Computed values

* Cs8 Fe8 O48 Si15 Sn1 in P1, #1, neutral vacancy on the oxygen sublattice (VO), at the O-rich extreme: r2SCAN+U defect formation energy 2.73 eV
* LiHgBO3 in C2/c: r²SCAN calculated least direct gap 2.28 eV
* Ge1 K1 Te2 in P$\bar{4}$2$_{1}$c, #114: GGA-PBEsol bulk modulus 8 GPa
* Nb4 O13 W1 in P1, #1, compare: mixture: PBEsol against the same mixture relaxed again energy in PBEsol above the mixture of its competing phases 26 meV per atom